Simulation summary

We ran HSE06 on orthorhombic OP (space group Cmce) and found that its theoretical smallest valence-to-conduction band separation at the same k-point is 1.90 eV.

When monoclinic Ba₃O₄ (space group P2₁/c) is calculated with r2SCAN, the crystal density is 5.83 g/cm^3, the energy above the lowest-energy combination of other phases is 12 meV per atom and the atomisation energy per atom is 4.96 eV per atom.

We ran r2SCAN on monoclinic O₅Sr₃Zn₂ (space group C2) and found that its crystal density is 5.10 g/cm^3 and its atomisation energy per atom is 4.67 eV per atom.

We ran r2SCAN+rVV10 on LaBiO2 (space group P21/m) and found that its average volume per atom is 20.9 Å^3/atom.